Compound & Space group & System & Theory & Remark & Result \\
\hline
AlN(10-10), with one OH on each top Al and one H on each top N & - & band of the bend of NH bonded to three Al (mixed with the Mo-O stretch of O bonded to Mo; the highest in wavenumber of 3 such; one mode per cell) at the reacting site after the step O-H* + MoO2Cl2 → O-MoO2Cl* + HCl, 0.9 nm² cell & r2SCAN+rVV10 & the product may have lower forms & harmonic wavenumber 992 cm-1 \\
clean GaN(10$\bar{1}$0) slab & - & C atom (bonded to H, N and 2 C; one of 2 alike) of intact adsorbed SiH3(NiPr2), coverage 1.01 per nm² & PBEsol ΔSCF on r2SCAN+rVV10 geometries & its lab check passed, but had no case like this; at best metastable, as a reacted form is lower & core-level C 1s binding energy (from the vacuum level of the adsorbate-free surface, calibrated to one measured line) 291.33 eV \\
an extra Mo atom in hydrogenated amorphous silicon nitride (SiN:H) with 20% H & - & charge +1, Fermi level at mid-gap, mean over cells' lowest sites & HSE06 on r2SCAN geometries & not checked against measurements; the glass is a bond-switching model & solution energy (against a free Mo atom) -2.94 eV \\
amorphous multicomponent oxide with In, Ga and Zn cations in a mole ratio of 2:1:2 & - & O atom (bonded to 2 In, 1 Ga and 1 Zn; 2.82 Å from the defect) at an O vacancy (charge +2; the missing O was bonded to 2 In, 1 Ga and 1 Zn; nearest metals Ga at 1.6 Å, Zn at 2.1 Å, In at 2.6 Å, In at 2.8 Å and Zn at 3.4 Å) & r2SCAN & not checked against measurements; a learned potential made the glass; without the cell's charged background, about 0.2 eV higher per unit of positive charge; with the core hole its sign may differ & initial-state O 1s binding-energy shift (relative to its element's mean in the defect-free film) 0.54 eV; initial-state O 1s binding-energy shift (relative to the same atom without the defect) 0.12 eV \\
Zr(NEtMe)4 adsorbed on β-Si3N4(0001) with 6.0 OH and 6.0 NH per nm² & - & coverage 0.67 per nm², intact & rev-vdW-DF2//r2SCAN+rVV10 & not checked against measurements; the surface is metastable, as it has a lower form; at best metastable, as a reacted form is lower in r2SCAN+rVV10 & adsorption energy (negative if bound) -0.82 eV \\
dissociation of adsorbed SiH$_{3}$CH$_{3}$ into adsorbed CH$_{3}$ and SiH$_{3}$ on the Si-terminated (112) surface of tetragonal MoSi$_{2}$ carrying 16.9 Si adatoms per nm² & - & 1.24 nm² cell & harmonic transition-state theory on RPBE//rev-vdW-DF2 & the surface itself rearranges; the layer rearranges into a lower form than its reference; the layer has a lower arrangement that the search missed; counts from the reactant's rearranged layer; the top may be too high, as its layer is in a higher form than the reactant's; the reactant is unbound in this method, so this means little & log10 of the forward rate constant in s⁻¹ (200 °C) -4.6; log10 of the forward rate constant in s⁻¹ (300 °C) -1.8; log10 of the forward rate constant in s⁻¹ (400 °C) 0.2 \\
rutile (titania) & - & point defect Mn$_{\mathrm{Ti}}$, charge 0, spin 3/2, about D2h symmetry, nucleus: Ti with 6 O at 1.92 to 2.00 Å, 3.56 Å from the atom with the most spin, mean of 4 alike & HSE06 & not checked against measurements & quadrupole coupling eQVzz/h of ⁴⁷Ti -21.1 MHz; field-gradient asymmetry η 0.76 \\
4H-SiC & P63mc & vanadium (V, which isn't a vacancy) on Si's site next to interstitial H, 4H polytype, charge -1, spin 1/2, on the hexagonal site of Si, about Cs symmetry, nucleus: V with 1 H at 1.66 Å and 4 C at 1.97 to 2.07 Å, part of the defect and with the most spin & PBEsol on HSE06 geometries & a mean over unlike nuclei or directions & net spin on the atom (in its Voronoi cell) 0.862 electrons \\
the aqueous cleavage of the Si-O bond of SiF3-OHf(OH)3 (a cluster model of a silicate of Hf) by acid hydrolysis with H3O⁺ & - & 3 further explicit waters, etchant at 1 mol/L, associative path & PBE0-D3(BJ)/SMD//B3LYP-D4 & this method missed its lab check; includes the metal's uptake of water; the metal may hold too few waters; forms with a further bridge, which can be much lower, were left out & Gibbs energy of the product complex relative to the separated reactants (25 °C) -20.3 kJ/mol \\
2L-WS$_{2}$ on 1L-MoS$_{2}$ (AbA BaB AbA stacking) & - & sites lettered from the bottom, anions in capitals, strained to a common lattice & optB86b-vdW & not checked against measurements; this method probably binds layers somewhat too strongly & interlayer binding energy (per interface) 25.27 meV/Å² \\
Ru monomer at an A step (square microfacet) on Ru(0001), with Ni at every third edge site & - & - & transition-state theory on r2SCAN+rVV10 with PBEsol's prefactor & this method missed its lab check on barriers; the program warned about an electronic state; functionals disagree on its spin; the slab's magnetism may be an artefact; the added element's arrangement is assumed; the prefactor is assumed, and may be tenfold off & rate per path of descending the step by exchange (25 °C) 36000 s⁻¹; rate per path of descending the step by exchange (100 °C) 1.5e+06 s⁻¹; rate per path of descending the step by exchange (250 °C) 9.9e+07 s⁻¹; rate per path of descending the step by exchange (400 °C) 1e+09 s⁻¹ \\
amorphous multicomponent oxide with In, Ga and Zn cations in a mole ratio of 5:1:3 & - & O atom (bonded to 4 In at 2.11 to 2.49 Å), defect-free, quenched sample 5 & r2SCAN & such values missed their lab check; a learned potential made the glass; the sign means little, as η is near 1 & quadrupole coupling C_Q of ¹⁷O -0.84 MHz; field-gradient asymmetry η 0.92 \\
ZnInGaO4 & R3m & Sr on In's site, ordered model, charge -1, no free-carrier scattering, 1e20 defects/cm³, averaged over directions & r2SCAN + T-matrix and Boltzmann transport & this method missed its lab check on dopants that give free carriers; the real, disordered material conducts heat much less well & lattice thermal conductivity at 300 K (with only the defect's mass change) 23.7 W/(m K) \\
sublimation 1/2 Al2(hmds)2(Me)2(NH2)2(s) → AlC7H23N2Si2(g) & - & molecular crystal, space group P21/c, 2 formula units per primitive cell, hypothetical packing copied from the Ga analogue & r2SCAN+rVV10//rev-vdW-DF2 & the same calculation in rev-vdW-DF2 missed its lab check on differences between like compounds & static sublimation energy (no vibrations) 197.6 kJ/mol; sublimation enthalpy at 298 K 190.0 kJ/mol \\
cubic scandium(III) oxide & Ia$\bar{3}$, No. 206 & H$_{\mathrm{i}}$-N$_{\mathrm{O}}$ complex, charge 0, atom: O with 4 Sc at 2.06 to 2.19 Å, 2.7 Å from the defect & r2SCAN ΔSCF & such values missed their lab check & core-level O 1s binding-energy shift (relative to the perfect crystal) -0.09 eV; initial-state part of the O 1s shift (relative to the perfect crystal) -0.06 eV; final-state (screening) part of the O 1s shift (relative to the perfect crystal) -0.03 eV \\
Pb2ZrTiO6 & R3m & Gd on Ti's site & HSE06 & this charge state isn't settled & distance from the Gd atom to its nearest neighbour, O (charge 0) 2.18 Å; displacement of the Gd atom from the lattice site (charge 0) 0.12 Å; distance from the Gd atom to its nearest neighbour, O (charge -1) 2.17 Å; displacement of the Gd atom from the lattice site (charge -1) 0.01 Å \\
Ir(111) + 1/4 ML O (fcc hollows, 2×2) & - & band of the skeletal bend at C bonded to three C and Ru (mixed with the Ru-C stretch of CH bonded to two C and Ru; the 4th highest in wavenumber of 4 such; one mode per cell) at the reacting site after the step Ru(EtCp)2 → C14H17Ru* + H* (Ru(EtCp)2 dissociates at a C-H bond of an ethyl's CH3), 1.0 nm² cell & rev-vdW-DF2 & such values missed their lab check in r2SCAN+rVV10; the product may have lower forms & harmonic wavenumber 322 cm-1 \\
monoclinic hafnium dioxide & - & Cu$_{\mathrm{i}}$-Sn$_{\mathrm{Hf}}$ complex, charge 0, spin 1/2, about C1 symmetry, nucleus: O with 3 Hf at 2.12 to 2.26 Å and 1 Sn at 2.21 Å, 2.21 Å from the atom with the most spin & r2SCAN on HSE06 geometries & this charge is never the stable one; in a test radical the isotropic part was over 25% off the all-electron value & isotropic ¹⁷O hyperfine coupling a -57.0 MHz; axial ¹⁷O hyperfine coupling b (A∥ = a + 2b) -6.65 MHz \\
single-layer NbOI$_{2}$ sheet with the NbOI$_{2}$-type lattice & - & at +4% biaxial strain, uniform polarization reversal at fixed lattice & r2SCAN & not checked against measurements & switching barrier 212.63 meV per 8-atom cell \\
amorphous Ga-Zn oxide (Ga:Zn = 2:1) & - & Ga atom (bonded to 4 O; 3.99 Å from the defect) at an O vacancy (charge 0; the missing O was bonded to 2 Ga and 1 Zn; nearest metals Ga at 1.5 Å, Ga at 1.6 Å, Zn at 3.3 Å, Ga at 3.3 Å and Ga at 3.5 Å) & LAK on r2SCAN geometries & such values missed their lab check; a learned potential made the glass & quadrupole coupling C_Q of ⁷¹Ga 19.7 MHz \\
O vacancy with added NH near the a-La$_{2}$O$_{3}$/a-SiO$_{2}$ interface & - & 0.5 Å into the amorphous La2O3 from interface 1 & HSE06 & one site in one model; the passivant doesn't stay bonded at the defect; its depth differs with its charge & net spin moment (charge state -2) 0.00 μB \\
amorphous multicomponent oxide with In, Ga and Zn cations in a mole ratio of 2:1:3 & - & Zn atom (with a share of the trapped electrons; neighbours O at 1.95 and 2.01 Å; nearest metal Zn at 2.43 Å; 1.57 Å from the defect) at an O vacancy (charge 0; the missing O was bonded to 1 In, 1 Ga and 2 Zn; nearest metals Zn at 1.6 Å, Zn at 1.6 Å, In at 2.0 Å, Ga at 2.3 Å and Zn at 3.3 Å) & r2SCAN & not checked against measurements; a learned potential made the glass; with the core hole its sign may differ & initial-state Zn 1s binding-energy shift (relative to its element's mean in the defect-free film) 1.05 eV; initial-state Zn 1s binding-energy shift (relative to the same atom without the defect) 1.40 eV \\
initially bare α-Al2O3(1-102), after adsorbing 6.6 HF per nm² & - & 1.22 nm² cell & r2SCAN+rVV10 & - & number of broken back bonds in the cell 0 \\
abstraction reaction CH$_{3}$ + Zr(N(CH$_{3}$)$_{2}$)4 → Zr(CH$_{3}$NCH$_{2}$)(N(CH$_{3}$)$_{2}$)3 + CH$_{4}$ (gas phase) & - & - & PBE0-D3(BJ)//ωB97X-D3(BJ) & the same calculation in ωB97M-V missed its lab check on transition metals' reaction enthalpies & reaction enthalpy at 298 K -71.7 kJ/mol \\